Relaxed structures from a DFT study of As at the Σ3 (112)[1-10] symmetric tilt grain boundary in bcc Mo

They can include metastable forms and reference structures, such as a clean host or a free molecule. Learned potentials proposed many of the starting structures, and made any amorphous part.

A periodic cell (1 As and 119 Mo atoms), relaxed in r2SCAN with the first 18 atoms held:
120
Lattice="8.9117 0 0 4.4559 8.186 0 0 0 25.8702" pbc="T T T"
Mo 2.228 0.467 0
Mo 6.684 0.467 0
Mo 2.228 3.196 0
Mo 6.684 3.196 0
Mo 6.684 5.924 0
Mo 11.14 5.924 0
Mo 4.456 2.271 1.358
Mo 8.912 2.271 1.358
Mo 4.456 5 1.358
Mo 8.912 5 1.358
Mo 4.456 7.728 1.358
Mo 8.912 7.728 1.358
Mo 4.456 2.271 24.513
Mo 8.912 2.271 24.513
Mo 4.456 5 24.513
Mo 8.912 5 24.513
Mo 4.456 7.728 24.513
Mo 8.912 7.728 24.513
Mo 2.226 1.373 2.614
Mo 6.684 1.373 2.615
Mo 6.684 4.1 2.613
Mo 11.138 4.1 2.613
Mo 6.683 6.831 2.613
Mo 11.139 6.83 2.613
Mo 4.454 0.448 3.9
Mo 8.909 0.449 3.904
Mo 4.455 3.178 3.9
Mo 8.91 3.179 3.9
Mo 4.454 5.904 3.898
Mo 8.91 5.902 3.904
Mo 2.223 2.273 5.182
Mo 6.683 2.273 5.182
Mo 6.681 5.004 5.185
Mo 11.137 5.005 5.184
Mo 6.681 7.728 5.182
Mo 11.137 7.728 5.182
Mo 4.453 1.368 6.473
Mo 8.91 1.367 6.463
Mo 4.454 4.095 6.476
Mo 8.91 4.088 6.489
Mo 4.454 6.828 6.468
Mo 8.91 6.826 6.472
Mo 2.234 0.465 7.763
Mo 6.675 0.464 7.762
Mo 2.223 3.194 7.759
Mo 6.686 3.193 7.76
Mo 6.685 5.917 7.763
Mo 11.136 5.916 7.764
Mo 4.454 2.288 9.04
Mo 4.454 5.004 9.038
Mo 4.452 7.732 9.026
Mo 8.91 7.74 9.043
Mo 8.91 2.284 9.054
Mo 8.909 5.038 9.057
Mo 2.238 1.369 10.322
Mo 6.668 1.369 10.324
Mo 6.684 4.088 10.33
Mo 11.133 4.088 10.332
Mo 6.664 6.818 10.343
Mo 11.152 6.817 10.345
As 8.909 0.471 11.536
Mo 4.451 0.461 11.569
Mo 4.45 3.213 11.573
Mo 8.906 3.2 11.583
Mo 4.451 5.89 11.575
Mo 8.907 5.918 11.585
Mo 2.243 2.27 12.94
Mo 6.655 2.269 12.937
Mo 6.679 7.705 12.939
Mo 11.13 7.706 12.939
Mo 6.679 4.986 12.95
Mo 11.13 4.985 12.951
Mo 8.905 0.459 14.223
Mo 4.449 0.437 14.28
Mo 4.449 3.164 14.28
Mo 8.905 3.205 14.298
Mo 4.449 5.895 14.311
Mo 8.905 5.928 14.292
Mo 2.218 1.359 15.546
Mo 6.683 1.359 15.546
Mo 6.673 6.815 15.539
Mo 11.139 6.816 15.54
Mo 6.681 4.087 15.552
Mo 11.131 4.088 15.553
Mo 4.451 2.271 16.819
Mo 8.907 2.269 16.813
Mo 4.452 5.001 16.833
Mo 8.908 5.011 16.833
Mo 4.451 7.736 16.807
Mo 8.908 7.738 16.826
Mo 2.224 0.456 18.106
Mo 6.681 0.456 18.107
Mo 2.221 3.185 18.111
Mo 6.683 3.185 18.111
Mo 6.676 5.916 18.11
Mo 11.139 5.915 18.11
Mo 4.452 1.363 19.4
Mo 8.908 1.358 19.397
Mo 4.452 4.089 19.397
Mo 8.908 4.088 19.395
Mo 4.453 6.821 19.4
Mo 8.908 6.821 19.401
Mo 2.223 2.269 20.689
Mo 6.682 2.269 20.69
Mo 6.682 4.999 20.692
Mo 11.136 5 20.693
Mo 6.68 7.727 20.691
Mo 11.137 7.726 20.691
Mo 4.453 0.447 21.97
Mo 8.909 0.447 21.97
Mo 4.453 3.175 21.971
Mo 8.909 3.174 21.971
Mo 4.454 5.902 21.97
Mo 8.909 5.901 21.971
Mo 2.227 1.371 23.258
Mo 6.683 1.371 23.258
Mo 6.683 4.099 23.258
Mo 11.139 4.099 23.258
Mo 6.683 6.829 23.258
Mo 11.139 6.829 23.259

A periodic cell (1 As and 119 Mo atoms), relaxed in r2SCAN with the first 18 atoms held:
120
Lattice="8.9117 0 0 4.4559 8.186 0 0 0 25.8702" pbc="T T T"
Mo 2.228 0.467 0
Mo 6.684 0.467 0
Mo 2.228 3.196 0
Mo 6.684 3.196 0
Mo 6.684 5.924 0
Mo 11.14 5.924 0
Mo 4.456 2.271 1.358
Mo 8.912 2.271 1.358
Mo 4.456 5 1.358
Mo 8.912 5 1.358
Mo 4.456 7.728 1.358
Mo 8.912 7.728 1.358
Mo 4.456 2.271 24.513
Mo 8.912 2.271 24.513
Mo 4.456 5 24.513
Mo 8.912 5 24.513
Mo 4.456 7.728 24.513
Mo 8.912 7.728 24.513
Mo 2.227 1.373 2.613
Mo 6.683 1.372 2.614
Mo 6.682 4.102 2.612
Mo 11.139 4.101 2.612
Mo 6.683 6.831 2.613
Mo 11.138 6.83 2.612
Mo 4.453 0.449 3.899
Mo 8.91 0.448 3.898
Mo 4.454 3.177 3.9
Mo 8.909 3.177 3.899
Mo 4.452 5.904 3.9
Mo 8.911 5.904 3.899
Mo 2.224 2.27 5.18
Mo 6.681 2.273 5.181
Mo 6.681 5.002 5.18
Mo 11.136 5.001 5.182
Mo 6.681 7.728 5.178
Mo 11.136 7.728 5.183
Mo 4.454 1.366 6.473
Mo 8.909 1.366 6.473
Mo 4.452 4.096 6.47
Mo 8.91 4.096 6.471
Mo 4.456 6.829 6.471
Mo 8.906 6.827 6.471
Mo 2.226 0.464 7.761
Mo 6.682 0.46 7.76
Mo 2.226 3.186 7.755
Mo 6.68 3.192 7.764
Mo 6.682 5.917 7.768
Mo 11.137 5.917 7.772
Mo 4.458 2.285 9.039
Mo 8.903 2.286 9.038
Mo 4.451 5.019 9.036
Mo 8.909 5.018 9.036
Mo 8.905 7.746 9.05
Mo 4.456 7.745 9.05
Mo 2.222 1.374 10.342
Mo 6.68 1.363 10.333
Mo 6.679 4.085 10.333
Mo 11.135 4.098 10.303
Mo 6.679 6.813 10.329
Mo 11.135 6.831 10.334
Mo 4.454 0.451 11.59
Mo 8.9 0.451 11.589
Mo 4.448 3.182 11.571
Mo 8.908 3.184 11.573
Mo 4.444 5.911 11.581
Mo 8.911 5.911 11.581
As 2.221 2.22 12.937
Mo 6.676 2.25 12.939
Mo 6.675 4.993 12.938
Mo 11.131 4.961 12.938
Mo 6.676 7.679 12.938
Mo 11.134 7.702 12.938
Mo 4.454 0.439 14.283
Mo 8.899 0.44 14.284
Mo 4.447 3.171 14.3
Mo 8.906 3.17 14.298
Mo 4.443 5.899 14.29
Mo 8.909 5.901 14.29
Mo 2.22 1.366 15.532
Mo 6.678 1.356 15.541
Mo 6.678 4.078 15.54
Mo 6.678 6.806 15.545
Mo 11.134 6.823 15.54
Mo 11.133 4.089 15.569
Mo 4.457 2.278 16.834
Mo 8.901 2.278 16.835
Mo 4.45 5.011 16.836
Mo 8.908 5.01 16.836
Mo 4.455 7.737 16.823
Mo 8.904 7.738 16.823
Mo 2.225 0.458 18.111
Mo 6.68 0.453 18.112
Mo 2.225 3.179 18.117
Mo 6.679 3.186 18.108
Mo 6.681 5.909 18.105
Mo 11.136 5.91 18.099
Mo 4.453 1.361 19.399
Mo 8.908 1.361 19.399
Mo 4.451 4.09 19.401
Mo 8.909 4.09 19.401
Mo 4.456 6.823 19.401
Mo 8.906 6.822 19.401
Mo 2.224 2.267 20.691
Mo 6.681 2.27 20.691
Mo 6.681 4.999 20.692
Mo 11.137 4.998 20.69
Mo 6.681 7.725 20.694
Mo 11.136 7.725 20.689
Mo 4.453 0.445 21.972
Mo 8.91 0.445 21.973
Mo 4.454 3.174 21.971
Mo 8.909 3.174 21.972
Mo 4.453 5.902 21.972
Mo 8.91 5.901 21.973
Mo 2.227 1.371 23.258
Mo 6.683 1.369 23.257
Mo 6.683 4.099 23.259
Mo 11.139 4.099 23.259
Mo 6.683 6.829 23.258
Mo 11.139 6.827 23.259

A periodic cell (1 As and 119 Mo atoms), relaxed in r2SCAN with the first 18 atoms held:
120
Lattice="8.9117 0 0 4.4559 8.186 0 0 0 25.8702" pbc="T T T"
Mo 2.228 0.467 0
Mo 6.684 0.467 0
Mo 2.228 3.196 0
Mo 6.684 3.196 0
Mo 6.684 5.924 0
Mo 11.14 5.924 0
Mo 4.456 2.271 1.358
Mo 8.912 2.271 1.358
Mo 4.456 5 1.358
Mo 8.912 5 1.358
Mo 4.456 7.728 1.358
Mo 8.912 7.728 1.358
Mo 4.456 2.271 24.513
Mo 8.912 2.271 24.513
Mo 4.456 5 24.513
Mo 8.912 5 24.513
Mo 4.456 7.728 24.513
Mo 8.912 7.728 24.513
Mo 2.227 1.371 2.617
Mo 6.684 1.374 2.614
Mo 6.683 4.103 2.614
Mo 11.139 4.102 2.616
Mo 6.683 6.828 2.61
Mo 11.139 6.827 2.619
Mo 4.453 0.449 3.902
Mo 8.912 0.449 3.901
Mo 4.452 3.179 3.899
Mo 8.913 3.18 3.899
Mo 4.456 5.911 3.901
Mo 8.908 5.911 3.901
Mo 2.226 2.273 5.171
Mo 6.681 2.273 5.184
Mo 6.681 5.001 5.188
Mo 11.138 4.992 5.196
Mo 6.682 7.733 5.187
Mo 11.137 7.729 5.18
Mo 4.463 1.371 6.467
Mo 8.902 1.371 6.467
Mo 4.449 4.104 6.465
Mo 8.915 4.104 6.465
Mo 4.451 6.824 6.47
Mo 8.915 6.824 6.47
Mo 2.226 0.457 7.733
Mo 6.684 0.456 7.76
Mo 2.227 3.188 7.772
Mo 6.682 3.194 7.765
Mo 6.683 5.912 7.762
Mo 11.139 5.944 7.774
Mo 4.478 2.296 9.021
Mo 8.886 2.297 9.022
Mo 4.457 5.015 9.041
Mo 8.906 5.014 9.041
Mo 8.899 7.747 9.05
Mo 4.464 7.746 9.051
As 2.225 1.363 10.329
Mo 6.68 1.355 10.327
Mo 6.68 4.089 10.33
Mo 11.136 4.115 10.318
Mo 6.68 6.798 10.327
Mo 11.137 6.81 10.333
Mo 4.465 0.446 11.578
Mo 8.891 0.445 11.576
Mo 4.443 3.181 11.566
Mo 8.913 3.179 11.568
Mo 4.449 5.916 11.589
Mo 8.908 5.917 11.588
Mo 2.222 2.266 12.928
Mo 6.677 2.257 12.938
Mo 6.677 4.957 12.93
Mo 11.132 4.984 12.944
Mo 11.134 7.72 12.93
Mo 6.676 7.683 12.956
Mo 4.447 0.451 14.284
Mo 8.907 0.453 14.284
Mo 4.447 3.179 14.288
Mo 8.907 3.181 14.289
Mo 4.439 5.902 14.297
Mo 8.915 5.902 14.297
Mo 6.678 1.348 15.538
Mo 2.223 1.354 15.54
Mo 2.223 4.073 15.545
Mo 6.679 4.078 15.546
Mo 6.678 6.816 15.522
Mo 11.135 6.811 15.549
Mo 4.452 2.276 16.828
Mo 8.908 2.276 16.829
Mo 4.455 5.007 16.831
Mo 8.905 5.007 16.831
Mo 4.454 7.736 16.827
Mo 8.905 7.736 16.827
Mo 2.225 0.451 18.107
Mo 6.68 0.454 18.111
Mo 2.224 3.181 18.109
Mo 6.68 3.182 18.111
Mo 6.68 5.91 18.114
Mo 11.136 5.91 18.11
Mo 4.452 1.361 19.401
Mo 8.909 1.36 19.402
Mo 4.452 4.089 19.4
Mo 8.909 4.09 19.401
Mo 4.453 6.819 19.402
Mo 8.909 6.818 19.401
Mo 2.225 2.268 20.691
Mo 6.681 2.269 20.691
Mo 6.681 4.999 20.689
Mo 11.137 4.998 20.692
Mo 6.681 7.726 20.691
Mo 11.136 7.726 20.691
Mo 4.454 0.446 21.972
Mo 8.91 0.446 21.972
Mo 4.455 3.175 21.971
Mo 8.909 3.175 21.972
Mo 4.454 5.903 21.971
Mo 8.909 5.903 21.972
Mo 2.227 1.371 23.258
Mo 6.683 1.37 23.258
Mo 6.683 4.098 23.26
Mo 11.139 4.099 23.259
Mo 6.684 6.827 23.258
Mo 11.139 6.828 23.258

A slab (1 As and 120 Mo atoms), relaxed in r2SCAN with the first 18 atoms held:
121
Lattice="8.9117 0 0 4.4559 8.186 0 0 0 37.14" pbc="T T F"
Mo 4.454 2.361 16.59
Mo 8.91 2.361 16.59
Mo 4.454 5.09 16.59
Mo 8.91 5.09 16.59
Mo 4.454 7.818 16.59
Mo 8.91 7.818 16.59
Mo 2.226 0.507 17.919
Mo 6.682 0.507 17.919
Mo 2.226 3.236 17.919
Mo 6.682 3.236 17.919
Mo 6.682 5.965 17.919
Mo 11.138 5.965 17.919
Mo 4.454 2.205 19.281
Mo 8.91 2.205 19.281
Mo 4.454 4.934 19.281
Mo 8.91 4.934 19.281
Mo 4.454 7.663 19.281
Mo 8.91 7.663 19.281
Mo 4.452 0.483 6.511
Mo 8.908 0.482 6.511
Mo 4.452 3.211 6.511
Mo 8.908 3.211 6.511
Mo 4.452 5.94 6.511
Mo 8.908 5.94 6.511
Mo 2.224 1.407 7.586
Mo 6.68 1.407 7.586
Mo 6.68 4.136 7.586
Mo 11.136 4.136 7.586
Mo 6.68 6.864 7.586
Mo 11.136 6.864 7.586
Mo 4.454 2.392 8.879
Mo 8.91 2.392 8.879
Mo 4.454 5.121 8.879
Mo 8.91 5.121 8.879
Mo 4.454 7.85 8.879
Mo 8.91 7.85 8.879
Mo 2.226 0.547 10.158
Mo 6.682 0.547 10.158
Mo 2.226 3.275 10.158
Mo 6.682 3.275 10.158
Mo 6.682 6.004 10.158
Mo 11.138 6.004 10.158
Mo 4.454 1.45 11.486
Mo 8.91 1.451 11.486
Mo 4.454 4.179 11.486
Mo 8.91 4.179 11.486
Mo 4.454 6.908 11.486
Mo 8.91 6.908 11.486
Mo 2.226 2.341 12.752
Mo 6.682 2.341 12.752
Mo 6.682 5.07 12.752
Mo 11.138 5.07 12.752
Mo 6.682 7.799 12.752
Mo 11.138 7.799 12.752
Mo 4.454 0.536 14.035
Mo 8.91 0.536 14.034
Mo 4.454 3.264 14.034
Mo 8.91 3.265 14.035
Mo 4.454 5.993 14.034
Mo 8.91 5.993 14.034
Mo 2.226 1.451 15.311
Mo 6.682 1.451 15.311
Mo 6.682 4.18 15.311
Mo 11.138 4.18 15.311
Mo 6.682 6.908 15.311
Mo 11.138 6.908 15.311
Mo 2.226 1.327 20.534
Mo 6.682 1.327 20.534
Mo 2.226 4.056 20.535
Mo 6.682 4.056 20.535
Mo 6.682 6.784 20.535
Mo 11.138 6.784 20.535
Mo 4.454 0.399 21.831
Mo 8.91 0.399 21.832
Mo 4.454 3.127 21.833
Mo 8.909 3.129 21.83
Mo 4.453 5.857 21.831
Mo 8.91 5.858 21.834
Mo 2.225 2.229 23.103
Mo 6.683 2.229 23.103
Mo 6.683 4.957 23.101
Mo 11.137 4.957 23.101
Mo 6.683 7.686 23.105
Mo 11.137 7.686 23.105
Mo 4.454 1.304 24.399
Mo 8.91 1.315 24.392
Mo 4.454 4.032 24.396
Mo 8.91 4.034 24.4
Mo 4.454 6.764 24.395
Mo 8.91 6.764 24.401
Mo 2.228 0.412 25.663
Mo 6.68 0.412 25.663
Mo 2.227 3.142 25.665
Mo 6.682 3.142 25.665
Mo 6.691 5.865 25.666
Mo 11.128 5.866 25.665
Mo 4.454 7.681 26.949
Mo 4.454 2.232 26.993
Mo 8.909 2.237 26.996
Mo 4.454 4.967 26.983
Mo 8.91 4.962 27.004
Mo 8.91 7.694 27.008
Mo 2.228 1.355 28.255
Mo 6.681 1.355 28.255
Mo 2.231 4.082 28.271
Mo 6.677 4.082 28.272
Mo 6.689 6.816 28.269
Mo 11.131 6.815 28.27
Mo 8.91 0.322 29.472
Mo 4.453 5.82 29.537
Mo 4.454 0.371 29.602
Mo 4.453 3.115 29.553
Mo 8.909 3.122 29.603
Mo 8.908 5.851 29.581
Mo 6.653 4.927 30.648
Mo 11.166 4.929 30.648
Mo 2.219 2.198 30.652
Mo 6.689 2.197 30.652
Mo 6.645 7.638 30.673
Mo 11.173 7.634 30.674
As 8.91 1.418 31.828

A slab (1 As and 119 Mo atoms), relaxed in r2SCAN with the first 18 atoms held:
120
Lattice="8.9117 0 0 4.4559 8.186 0 0 0 37.14" pbc="T T F"
Mo 4.454 2.361 16.59
Mo 8.91 2.361 16.59
Mo 4.454 5.09 16.59
Mo 8.91 5.09 16.59
Mo 4.454 7.818 16.59
Mo 8.91 7.818 16.59
Mo 2.226 0.507 17.919
Mo 6.682 0.507 17.919
Mo 2.226 3.236 17.919
Mo 6.682 3.236 17.919
Mo 6.682 5.965 17.919
Mo 11.138 5.965 17.919
Mo 4.454 2.205 19.281
Mo 8.91 2.205 19.281
Mo 4.454 4.934 19.281
Mo 8.91 4.934 19.281
Mo 4.454 7.663 19.281
Mo 8.91 7.663 19.281
As 8.908 0.386 6.372
Mo 4.453 0.494 6.516
Mo 4.45 3.183 6.512
Mo 4.451 5.881 6.532
Mo 8.909 5.992 6.529
Mo 8.906 3.132 6.559
Mo 2.221 1.425 7.591
Mo 6.683 1.426 7.593
Mo 6.689 4.135 7.592
Mo 11.128 4.134 7.592
Mo 6.652 6.884 7.573
Mo 11.163 6.885 7.574
Mo 4.453 2.387 8.886
Mo 8.91 2.374 8.89
Mo 4.453 5.093 8.884
Mo 8.909 5.147 8.855
Mo 4.453 7.826 8.934
Mo 8.909 7.858 8.879
Mo 6.684 6.008 10.145
Mo 11.136 6.008 10.145
Mo 2.227 0.551 10.163
Mo 6.681 0.551 10.163
Mo 2.222 3.28 10.167
Mo 6.684 3.28 10.168
Mo 4.453 1.448 11.479
Mo 8.91 1.449 11.499
Mo 4.454 4.179 11.479
Mo 8.909 4.176 11.471
Mo 4.454 6.906 11.483
Mo 8.91 6.908 11.485
Mo 2.223 2.342 12.753
Mo 6.684 2.343 12.753
Mo 6.681 5.074 12.757
Mo 11.137 5.074 12.757
Mo 6.683 7.797 12.751
Mo 11.136 7.797 12.751
Mo 4.454 0.536 14.034
Mo 8.909 0.532 14.03
Mo 4.453 3.265 14.037
Mo 8.91 3.267 14.036
Mo 4.454 5.991 14.042
Mo 8.91 5.991 14.032
Mo 2.226 1.451 15.31
Mo 6.683 1.451 15.31
Mo 6.683 4.179 15.313
Mo 11.137 4.179 15.313
Mo 6.682 6.91 15.315
Mo 11.138 6.909 15.314
Mo 2.226 1.325 20.534
Mo 6.683 1.325 20.534
Mo 2.227 4.055 20.534
Mo 6.683 4.055 20.534
Mo 6.683 6.783 20.534
Mo 11.138 6.783 20.534
Mo 4.455 0.399 21.832
Mo 8.911 0.398 21.832
Mo 4.455 3.127 21.832
Mo 8.911 3.127 21.832
Mo 4.455 5.855 21.832
Mo 8.911 5.856 21.832
Mo 2.228 2.227 23.103
Mo 6.684 2.227 23.103
Mo 6.684 4.956 23.103
Mo 11.139 4.956 23.103
Mo 6.684 7.684 23.103
Mo 11.14 7.684 23.103
Mo 4.456 1.304 24.397
Mo 8.912 1.304 24.397
Mo 4.456 4.033 24.397
Mo 8.912 4.033 24.397
Mo 4.456 6.761 24.397
Mo 8.912 6.761 24.397
Mo 2.228 0.409 25.66
Mo 6.684 0.409 25.66
Mo 2.228 3.138 25.66
Mo 6.684 3.137 25.66
Mo 6.684 5.866 25.66
Mo 11.14 5.866 25.66
Mo 4.456 2.236 26.988
Mo 8.912 2.236 26.988
Mo 4.456 4.965 26.988
Mo 8.912 4.964 26.988
Mo 4.456 7.693 26.988
Mo 8.912 7.693 26.988
Mo 2.228 1.353 28.266
Mo 6.684 1.353 28.266
Mo 2.228 4.081 28.266
Mo 6.684 4.081 28.266
Mo 6.684 6.81 28.266
Mo 11.14 6.81 28.266
Mo 4.456 0.368 29.557
Mo 8.911 0.368 29.557
Mo 4.456 3.097 29.558
Mo 8.911 3.097 29.557
Mo 4.456 5.826 29.558
Mo 8.911 5.826 29.558
Mo 2.228 2.173 30.635
Mo 6.684 2.173 30.635
Mo 6.684 4.902 30.635
Mo 11.14 4.902 30.635
Mo 6.684 7.631 30.635
Mo 11.14 7.631 30.635
